Simulation summary

| formula | space group | functional | mean atomic volume [Å³/atom] |
|---|---|---|---|
| LiCo$_{6}$P$_{4}$ | P$\bar{6}$m2, hexagonal | SevenNet-0 (machine-learned potential) | 11.2 |